Simulation summary

With r²SCAN, we obtain for the (111) surface plane of Gd3YO6 (gadolinium yttrium oxide) [Ia-3] a surface energy per unit area of 1.00 J m⁻².
Calculations on the (11-21) surface plane of Pr-Pd-Pb compound PrPdPb [P-62m] with r²SCAN yield a surface energy per unit area of 0.89 J m⁻².
Calculations on the (010) CdAlSbTe surface [Pmn21] with r²SCAN yield an ionisation energy of 5.00 eV.
With the study of adsorption in HSE06 (starting from r²SCAN's structures), we obtain for the (10-10) surface plane of Ti6Al2C (titanium aluminum carbide) [P-3m1] a hydrogen adsorption energy calculated with the HSE06 hybrid functional of -1.28 eV.
With r²SCAN+rVV10, we obtain for the (30-1) Mg2Sn2As3P surface [C2] an ionisation energy of 5.31 eV.
Calculations on Sr7Mg16PtO24 (strontium magnesium platinum oxide) [Fmm2] with PBE0 yield a volume per atom of 12.4 A^3/atom.
With r²SCAN, we obtain for Y2CoC (yttrium cobalt carbide) [Cmcm] a volume per atom of 18.9 A^3/atom.
Calculations on 2H-CuAlO2 [P63/mmc] with HSE yield a theoretical Eg of 3.48 eV.
Calculations on the (010) surface plane of MgHg4Te5 (magnesium mercury telluride) [Cmc21] with r²SCAN+rVV10 yield a surface energy per unit area of 0.25 J m⁻².
Calculations on the (103) surface plane of BiGa2Te3 (bismuth gallium telluride) [Immm] with RPBE yield a work function φ of 4.50 eV.
Calculations on NaTi2SbO6 [P4mm] with G0W0@r²SCAN (with r²SCAN's spin-orbit coupling added) yield a theoretical min. direct gap (G0W0, incl. SOC) of 4.87 eV and a theoretical ΔEg (direct minus fundamental, SOC-corrected G0W0) of 0.99 eV.
Calculations on the (100) surface of NiRhAs6 [C2/m] (no spin) with r²SCAN+rVV10 yield a work function φ of 5.13 eV.
Calculations on RuGa15Si8Te8 [C2] with r²SCAN+rVV10 yield a B0 of 60 GPa.
With r²SCANh, we obtain for Ag16CdB15Se32 [I-4] a formation energy of -0.16 eV/atom.
With r²SCAN, we obtain for PtSe2 (platinum diselenide) [R-3m] a ρ of 8.15 g/cm3, an energy relative to competing phases of -113 meV atom⁻¹ and an atomization energy per atom of 4.04 eV/atom. Experimentally, PtSe2 (P-3m1) has a density of 9.53 g/cm³.
Calculations on Ba2Ir3O9 (barium iridium oxide) [I23] with r²SCAN yield a shear modulus of elasticity of 46 GPa and an elastic modulus (E) of 118 GPa.